Within HSE06 hybrid DFT, CrSnAsO6 in P42nm is found to have an electronic permittivity of 4.30, a refractive index of 2.07, a birefringence of 0.127, a reflectance below the gap of 0.122 and an electronic polarisability of 11.6 Å³ per formula unit.

Within r2SCAN meta-GGA, SrAl2C2 in P-3m1 (T = 600 K) is found to have a cubic forces at classical thermal displacements percent of harmonic of 20, a four phonon percent of heat carrying phonons scattering of 7 and a tunnelling percent of conductivity of 2.

Y2GaP in Cmcm was studied in r2SCAN meta-GGA, where its phonon energy below which half of the resistivity at 77 K lies equals 14 meV.

Within r2SCAN+U+rVV10, CsW3Cl9 in P-3 is found to have a mean phonon frequency (Cs) of 56 cm-1, a mean phonon frequency (W) of 131 cm-1 and a mean phonon frequency (Cl) of 209 cm-1.